Calculated properties

| formula | symmetry | functional | remark | result |
|---|---|---|---|---|
| BaPtGe | P213, cubic | r2SCAN + SOC | The undoped crystal's own electrons and holes change the coefficient by 10 μV/K or more up to 10²¹ per cm³ at 300 K, up to 10²¹ at 600 K and up to 10²¹ at 900 K, and the second set's often at heavier doping and lower temperature too. Those values hang on the overlap, and on giving electrons and holes the same relaxation time. HSE06 gives these bands no gap | Seebeck coefficient S (undoped, DOS scattering, 300 K) -8 μV/K; Seebeck coefficient S (undoped, DOS scattering, 600 K) -15 μV/K; Seebeck coefficient S (undoped, DOS scattering, 900 K) -21 μV/K |
| BaSb2Xe5F22 | Fmmm, orthorhombic | r2SCAN | - | wavenumber of the most intense infrared band 526 cm-1; integrated intensity of the strongest infrared absorption band 758 km/mol; ΣI_IR 5770 km/mol; maximum polar LO phonon wavenumber 674 cm-1 |